MgZnSi2P4 (I-4), Se substituting for P, 1 in 16 | DFT-PBEsol | calculated largest energy gap near the Fermi level: 1.097 eV | calculated HOMO-LUMO gap: 0.000 eV
MgAl2Se4 (I-4), Sb substituting for Se, 1 in 20 | DFT-HSE06 (remark: doubtful) | calculated largest energy gap near the Fermi level: 1.497 eV
BaMgTe2O7 (Ama2), As_O defect (site 1 of 5), 1 out of 28 | PBE0-1/3 | calculated largest energy gap near the Fermi level: 3.150 eV | calculated HOMO-LUMO gap: 3.150 eV | net spin magnetization integrated over the cell: 1 μB | max. atomic spin moment m_s: 0.506 μB
BaSrSi (F-43m), neutral Si vacancy, 24-atom cell | B3PW91 (remark: doubtful) | calculated largest energy gap near the Fermi level: 0.274 eV | calculated HOMO-LUMO gap: 0.274 eV
ZrCl2I2 (P2/c) | HSE06+D3(BJ) | calculated largest energy gap near the Fermi level: 3.046 eV | calculated HOMO-LUMO gap: 3.046 eV
Ge5Si (P2/m) | GW (G₀W₀@r2SCAN) | calculated largest energy gap near the Fermi level: 0.742 eV | calculated HOMO-LUMO gap: 0.742 eV
ScIn4AlN6 (P3m1) | TASK | calculated largest energy gap near the Fermi level: 1.427 eV | calculated HOMO-LUMO gap: 1.427 eV
HfGeSiN4 (Cm), Ta substituting for Hf (6-fold site), 1 in 4 | DFT-HSE06 | calculated largest energy gap near the Fermi level: 2.430 eV | calculated HOMO-LUMO gap: 0.000 eV